Calculated properties

Within HSE, the (10-10) surface of Y3CuGa2Al3 (space group P-62m) (6.0 Å film) is found to have an E$_{vac}$ − E$_{F}$ of 3.38 eV.

Within r²SCAN, tetragonal AlAg$_{3}$Au$_{4}$(110) surface (space group P4/mmm, No. 123) (10.5 Å film) is found to have an E$_{vac}$ − E$_{F}$ of 4.56 eV.

Within r²SCAN+rVV10, the (101) surface of Fe2Ni3Cu (space group P4/mmm) (12.1 Å film) is found to have an E$_{vac}$ − E$_{F}$ of 4.38 eV.

hexagonal ZnV$_{4}$GeC$_{2}$(11-20) surface (space group P-6m2, No. 187) (5.9 Å film) was studied in LDA, where its E$_{vac}$ − E$_{F}$ equals 3.83 eV.

Within HSEsol, tetragonal MnTi$_{2}$Zr(110) surface (space group P4/mmm, No. 123) (6.4 Å film) is found to have an E$_{vac}$ − E$_{F}$ of 4.18 eV.

tetragonal Pt$_{5}$Rh(110) surface (space group P4/mmm, No. 123) (3.9 Å film) was studied in HSE, where its E$_{vac}$ − E$_{F}$ equals 5.78 eV.

rock salt CeN(110) surface (8.8 Å film) was studied in r²SCAN, where its E$_{vac}$ − E$_{F}$ equals 2.15 eV.

The (100) surface of SrPt2CuGa (space group I-4m2) (4.2 Å film) was studied in GGA-PBEsol, where its E$_{vac}$ − E$_{F}$ equals 3.93 eV.

Within BEEF-vdW, the (110) surface of Ta2AuAl (space group P4/mmm) (6.0 Å film) is found to have an E$_{vac}$ − E$_{F}$ of 4.28 eV.

Within r²SCAN, the (11-20) surface of PtAg2Cu3 (space group R3m) (4.1 Å film) is found to have an E$_{vac}$ − E$_{F}$ of 4.51 eV.

Within GGA-PBEsol, a (100)-oriented film of Au$_{2}$K$_{2}$Cs (about 10 Å thick (on the ordered crystal's own axes)) is found to have an E$_{vac}$ − E$_{F}$ of 2.11 eV.

An atomically thin sheet of InSbTe$_{2}$ was studied in WC (remark: doubtful), where its E$_{vac}$ − E$_{F}$ equals 4.02 eV.

orthorhombic Mo$_{6}$Ti(100) surface (space group Fmmm, No. 69) (4.7 Å film) was studied in GGA-PBEsol, where its E$_{vac}$ − E$_{F}$ equals 3.97 eV.

Within WC, tetragonal GaNi$_{2}$Si(110) surface (space group P4/mmm, No. 123) (3.9 Å film) is found to have an E$_{vac}$ − E$_{F}$ of 4.80 eV.

monoclinic V$_{5}$Se$_{2}$S$_{2}$(001) surface (space group C2/m, No. 12) (19.3 Å film) was studied in LDA, where its E$_{vac}$ − E$_{F}$ equals 3.96 eV.

Within GGA-PBEsol, the (100) surface of AgSn2Bi (space group P21/m) (7.9 Å film) is found to have an E$_{vac}$ − E$_{F}$ of 4.05 eV.